Calculated properties

Calculations on gaseous GeHF3 (name: trifluorogermane) with binary-encounter-Bethe (BEB) theory on G0W0 levels//ωB97X-D3(BJ) (remark: not checked against measurements) yield an electron-impact TICS at 15 eV of 0.0107 Å², an electron-impact TICS at 20 eV of 0.891 Å², an electron-impact TICS at 30 eV of 2.94 Å², an electron-impact TICS at 50 eV of 5.11 Å², an electron-impact TICS at 70 eV of 6.00 Å² and an electron-impact TICS at 100 eV of 6.37 Å².

With PBEsol on rescaled r²SCAN geometries, we obtain for the bound O–vacancy pair, with the vacancy on the Ti site, in titanium silicocarbide (Ti3SiC2) [P6_3/mmc] (vacancy-trapped O, energetically preferred among inequivalent Ti sites, 3 Ti nearest neighbours, plus one Si atom transferred from its own site to an Ti site, vacancy creation counted, O from O2 gas, extracted Ti to the pure element) (remark: not checked against measurements) a solution energy E_sol excluding zero-point energy of 1.11 eV and a ΔE_sol (with r2SCAN ZPE correction) of 1.14 eV.

Calculations on the etch step *Ga + *NH2 + HF(g) + H2O(g) → *Ga-F + H2O(g) + NH3(g) (HF turning NH2 into NH3, with H2O as the proton's relay) on GaN(10-10) with coadsorbed NH2 (one on each surface Ga) and H (one on each surface N) (A_cell = 0.99 nm²) with RPBE//r²SCAN+rVV10 (remark: not checked against measurements; a better way to the gas may need less) yield an overall energy barrier (largest increase from any state to a subsequent one, including desorption) of 0.61 eV.

Calculations on zirconium mononitride (ZrN) [Fm-3m] (under (110)[001] shear, all other stress components relaxed) with PBEsol yield a true (Cauchy) shear stress when sheared by 21% of 29.2 GPa, a true (Cauchy) shear stress when sheared by 24.5% of 34.3 GPa, a true (Cauchy) shear stress when sheared by 28% of 39.2 GPa and a true (Cauchy) shear stress when sheared by 31.5% of 43.5 GPa.

Calculations on V_Ga near the HfO2/GaN(0001) interface (GaN side of interface 1, the Ga-face (0001) of GaN facing HfO2, 3.5 Å in, 4 N neighbours) with r2SCAN (remark: one site in one model; a metastable level in HSE06; a lower electronic state wasn't relaxed; includes a wider rearrangement of the stack; a broken-symmetry spin state; the same calculation in HSE06 missed its lab check) yield a trap energy E_T − E_V for the +1/0 transition, with respect to the GaN valence band of 0.94 eV.

Calculations on a surface Zn atom (bonded to 3 S, and to O of the adsorbate; 0.3 Å below the adsorbate-free surface's top heavy atom) beside intact adsorbed EtOH on bare zinc-blende ZnS(110) (adsorbed at an areal density of 0.82/nm²) with r²SCAN on r²SCAN+rVV10 geometries yield a Zn Bader charge (ground state) of 1.01 e and a Bader charge of Zn with the core hole (hole charge included) of 1.52 e.

Calculations on the band of the antisymmetric N-C stretch of CH3 bonded to N (mixed with the bend of OH bonded to two Al; rock of CH3 bonded to N; one mode per cell) at the reacting site before the step O-H* + O-SiMe2(NMe2)* → (O)2SiMe2* + HNMe2 (earlier: SiMe2(NMe2)2 binds at O-H and loses NMe2 as HNMe2) on surface-hydroxylated α-Al2O3(0001) with bridge-bonded OH at an areal density of 15.3 nm⁻² (1.4 nm² per periodic cell) with r²SCAN+rVV10 (remark: not checked against measurements) yield an IR intensity per cell with the field normal to the surface of 0.1 km/mol.

With r²SCAN ΔSCF, we obtain for an N atom (bonded to 1 Al at 1.93 Å and 4 Ta at 2.16 to 2.37 Å; bonded to the added Al; 0.3 Å into the electrode from the electrode's outer plane) at Al on Ta's site (in the electrode's outer plane) in a stack of amorphous HfO2 between TaN(001) electrodes with 4.8 more O per nm² (remark: atoms' shifts narrowly missed their lab check; one small model of the interface; the stack has a lower, rebuilt form) a N 1s core-level shift relative to the same atom in the defect-free structure of -0.44 eV.